| Compound | Space group | System | Method | Computed smallest valence-to-conduction band gap at the same k-point [eV] | expt. |
|---|---|---|---|---|---|
| monoclinic Ga2O3(1 0 0) surface | - | 18.2 Å slab | GGA-PBE | 2.053 | bulk Ga2O3 (β, C2/m): smallest direct gap = 4.9 eV (ARPES) |
| ordered Ge0.5Si0.5O2 | P21 | - | HSE06@PBE | 5.718 | - |
| ordered In0.75Ga0.25N(11-20) surface | R3m | 3.4 Å slab | HSE | 2.274 | - |
| LiBC | P63/mmc | (11-20) surface, 4.1 Å film | PBE0@PBE | 1.695 | - |